Calculated properties

r2SCAN meta-GGA predicts that Heusler Ru2TiAl (Fm-3m) has a G of 98 GPa and a Young's modulus of 256 GPa.
isotropic Eliashberg theory in r2SCAN gives Cu1 Nb3 (P4/nmm) (spin-orbit: if heavy) an isotropic Migdal–Eliashberg critical temperature of 5.1 K.
r2SCAN+D4 gives Li4Cd2P2Se (P-3m1) an enthalpy of formation of -0.82 eV per atom.
r2SCAN meta-GGA predicts that the (10-1) Al1 Ga2 O4 surface (C2/m) has a surface energy per unit area of 1.02 J/m².
HSE06 hybrid DFT gives Cs2Tl8Al10HfGe9O40 (P-4) an enthalpy of formation of -2.16 eV per atom.
r2SCAN meta-GGA predicts that AgBSe2 (Pna21) has a mean atomic volume of 19.4 A^3/atom.
r2SCAN meta-GGA predicts that the (101) B8 V3 surface (Fmmm) has a WF of 4.79 eV.
r2SCAN+U predicts that Al1 Co3 Cu5 Ga1 O10 (R3m) has a total magnetic moment per atom of 0.00 Bohr magnetons per atom.
HSE06 hybrid DFT gives Ag6 Ge4 P12 Si3 Sn3 (R3) a calculated VBM–CBM gap of 0.55 eV.
HSE06 hybrid DFT gives Cu3In9Se14 (P1) a calculated VBM–CBM gap of 1.62 eV.
r2SCAN meta-GGA predicts that Ba1 Pt1 Si3 (I4mm) has a G of 59 GPa and a Young's modulus of 146 GPa.
r2SCAN meta-GGA gives O1 Zr2 (Imma) an enthalpy of formation of -1.92 eV per atom.
HSE06, on the structure from r2SCAN+U predicts that Mn1 O5 Ti2 (Cmcm) has an electronic dielectric constant of 4.81.
r2SCAN meta-GGA gives SrFe2S3 (Pmc21) an enthalpy of formation of -1.15 eV per atom.
DFT (PBEsol) predicts that B1 Ir1 (P-6m2) has a calculated VBM–CBM gap of 0.00 eV.
phonons alone in r2SCAN, at 300 K predicts that Pt5HgZn4 (P4/mmm) has a r2SCAN electron mean free path at 300 K of 29.8 nm.